We ran PBEsol on adsorbed atomic N on the (110) surface of NiAl [Pm-3m] (unreconstructed, with the step along [1-11], on the vicinal (5 4 -1) surface with terraces 10.5 Å wide, one N per 9.9 Å of step, with N at the step, bonded to 1 Ni of the step's edge, 1 Al of the step's edge and 1 Al of the terrace) (remark: not checked against measurements; on a coarse k-mesh; may be a saddle) and found that its energy relative to the most stable step site is 0.20 eV.

We ran PBEsol on atomic iodine adsorbed on the (0001) surface of Ru [P6_3/mmc] (unreconstructed vicinal (01-19) surface, close-packed A-type step (square microfacet), alternating A and B steps, average terrace width 10.5 Å, one I per 8.1 Å of step length, I at a step site bound to 2 step-edge Ru) (remark: not checked against measurements; on a coarse k-mesh; may be a saddle) and found that its energy relative to the most stable step site is 0.21 eV.